Simulation summary

HSE06 predicts that a Ga–O defect pair (Ga_As–O_As) in GaAs (charge 0, spin 1/2, about C1 symmetry, nucleus: As with 4 Ga at 2.44 to 2.60 Å, 3.8 Å from the atom with the most spin) (remark: the isotropic part lacks core polarization; in a test radical the isotropic part was over 25% off the all-electron value) has a principal HFCC A(⁷⁵As), smallest in magnitude of 36.0 MHz, an intermediate-magnitude principal value of the ⁷⁵As hyperfine tensor of 37.5 MHz and an arsenic-75 hyperfine tensor eigenvalue with the largest absolute value of 63.4 MHz.
G0W0@ωB97X-D3(BJ)//ωB97X-D3(BJ) predicts that gaseous Mg(OH)(OtBu) (name: (tert-butoxo)(hydroxo)magnesium) (remark: not checked against measurements) has an electron binding energy of occupied level 2, numbered downward from the highest with degenerate levels taken together of 11.0 eV, an electron binding energy of occupied level 3, numbered downward from the highest with degenerate levels taken together of 12.2 eV, an electron binding energy of occupied level 4, numbered downward from the highest with degenerate levels taken together of 12.9 eV, an electron binding energy of occupied level 5, numbered downward from the highest with degenerate levels taken together of 13.0 eV, an electron binding energy of occupied level 6, numbered downward from the highest with degenerate levels taken together of 13.8 eV and an electron binding energy of occupied level 7, numbered downward from the highest with degenerate levels taken together of 15.1 eV.
optB88-vdW//rev-vdW-DF2 gives adsorbed Al(CH3)2 on a NiAl(110) surface terminated by aluminum and nickel and already carrying 2.4 acetylacetonate ligands per square nanometer (1.64 nm² cell, acac: acetylacetonate) (remark: the same calculation in rev-vdW-DF2 missed its lab check on clean surfaces; the clean surface's cell may differ in width) a change in adsorbate binding energy from the clean surface (positive = weakened, negative = strengthened) of -0.27 eV.
PW6B95-D3(BJ)//ωB97X-D3(BJ) predicts that the pre-reactive complex in the gas-phase reaction of InCl3 with CH3CH(CH3)OH forming In(CH3CH(CH3)O)Cl2 and HCl (spin singlet) (remark: not checked against measurements) has an enthalpy at 298 K with respect to the infinitely separated reactants of -95.6 kJ/mol.